α-quartz SiO2 (space group P3221), B_Si, charge +1, spin 1, about C2 symmetry, nucleus: O with 2 Si at 1.59 to 1.63 Å, 2.61 Å from the atom with the most spin, mean of 2 alike; PBEsol on HSE06 geometries (remark: a lower, rearranged state exists; HSE06, which gave the structure, may spread the hole too far); isotropic ¹⁷O hyperfine constant A_iso: -1.28 MHz; ¹⁷O anisotropic HFCC A_aniso (A∥ = A_iso + 2A_aniso): -5.62 MHz; ¹⁷O quadrupolar coupling constant C_Q: -5.02 MHz; local spin population from Voronoi analysis: 0.069 electrons
baddeleyite-type HfO2, Mn_Hf, charge 0, spin 3/2, about C1 symmetry, nucleus: O with 1 Mn at 1.84 Å and 2 Hf at 2.09 to 2.15 Å, 1.84 Å from the atom with the most spin; PBEsol on HSE06 geometries; isotropic ¹⁷O hyperfine constant A_iso: 0.47 MHz; ¹⁷O anisotropic HFCC A_aniso (A∥ = A_iso + 2A_aniso): 4.24 MHz; ¹⁷O quadrupolar coupling constant C_Q: -4.12 MHz; local spin population from Voronoi analysis: 0.072 electrons